DFT results

Si(100)(2×1) with two Cl atoms per dimer (one on each Si), etch step FNO(g) → F (held as an anion, near the surface but with no covalent bond to it) + NO (near the surface, with no covalent bond to it), with none of the surface's bonds parted, where the NO is held as a cation (the first reaction of FNO near the Si-Si back bond of (*Si)2(*SiCl)SiCl), 1.18 nm² supercell / r2SCAN+rVV10 (remark: the saddle may be that of another motion) / fluorine–nitrogen separation in the transition state for the bond that breaks: 1.71 Å